First-principles data

| Formula | Space group | Case | Theory | Result |
|---|---|---|---|---|
| Pd5Cu intermetallic | P-62m | - | GGA-PBEsol | volume 14.2 Å³/atom |
| Zr4GaCdC2 | P-6m2 | - | r²SCAN | volume 17.7 Å³/atom |
| CsCl-type cesium bromide | Pm-3m | -2.4% biaxial strain in the (110) plane, other dimensions held | DFT-LDA | mean electron mass 0.48 m_e |
| MnIr2Sn | Fm-3m | - | MS-PBEl | net moment 1.24 μB/atom |